Calculated properties

compound & system & method & remark & result \\
\hline
Pca2_1 Hf$_{0.5}$Zr$_{0.5}$O$_2$ (101) slab in vacuum (8 cation layers) & polar axis c, Hf and Zr in alternate planes, at +1.5% biaxial strain, bare & one-shot HSE06 on r2SCAN+rVV10 orbitals and geometries & not checked against measurements; it may have no barrier to the lower form; only metastable; the k-mesh can miss a band edge & E$_{ea}$ relative to the bulk conduction-band edge (positively polarised face) 0.77 eV; bulk-referenced electron affinity (negative polarization face) 2.41 eV \\
free-standing (001) slab of monoclinic (P21/c) HfO$_2$ with 6 cation layers & in-plane lattice relaxed, with areas as cut, bare & r2SCAN+rVV10 & not checked against measurements; the k-mesh can miss a band edge & E$_{ea}$ relative to the bulk conduction-band edge (mean of both sides) 3.50 eV \\
a free-standing (101) film of 7 cation layers cut from monoclinic (P21/c) ZrO2 & bare & r2SCAN+rVV10 & not checked against measurements; the k-mesh can miss a band edge & E$_{ea}$ relative to the bulk conduction-band edge (mean of both sides) 2.08 eV \\